adsorbate-free Co (0001) facet, surface Co atom (bonded to 9 Co, and to S of the adsorbate; 0.1 Å above the adsorbate-free surface's top heavy atom; one of 2 alike) beside intact adsorbed EtSH, θ = 1.19 nm⁻²
functional: RPBE ΔSCF on r2SCAN+rVV10 geometries
remark: its lab check passed, but had no case like this; at best metastable, as a reacted form is lower; about the mean of a spin-split line
Co 2p3/2 chemical shift referenced to the substrate's own Co 2p3/2 line: -0.09 eV